Calculated properties

- tetragonal RuIrGeSi (110) in P4mm, 6.2 Å thin film: PBEsol surface energy 1.53 J/m²
- rhombohedral HfTiCo2Sb2 (11-20) in R3m, 8.4 Å thin film: PET-OMat-S (machine-learned potential) surface energy 1.70 J/m²
- TaReSi4 in C2/m, (100) surface, 7.9 Å film: PBE surface energy 1.96 J/m²
- orthorhombic W3Ag (010) in Cmmm, 4.4 Å thin film: PET-MAD-S 1.6 (machine-learned potential) surface energy 2.53 J/m²
- half-Heusler TiNiSi (110), 5.9 Å thin film: PBE surface energy 2.35 J/m²
- monoclinic Al2GeSiO7 (010) in Cm, 11.8 Å thin film: MACE-MPA-0 (machine-learned potential) surface energy 1.66 J/m²
- Ga3PAs2 in P63mc, (10-10) surface, 6.8 Å film: PBEsol surface energy 0.62 J/m²
- L12 PdCu3 (111) in Pm-3m, 6.3 Å thin film: MEAM (force field) surface energy 1.30 J/m²
- CsCdBr3 in P63/mmc, (10-10) surface, 19.8 Å film: revTPSS (remark: doubtful: it includes the strain energy of another functional's geometry) surface energy 0.06 J/m²
- hexagonal MoAs (11-20) in P6_3/mmc, 8.3 Å thin film: MACE-MPA-0 (machine-learned potential) surface energy 1.46 J/m²
- rhombohedral InAlBi2 (11-20) in R-3m, 8.5 Å thin film: PET-OMat-S (machine-learned potential) surface energy 0.33 J/m²
- Pb5S2Se3 in C2/m, (110) surface, 4.1 Å film: PET-OMAD-S (machine-learned potential) surface energy 0.46 J/m²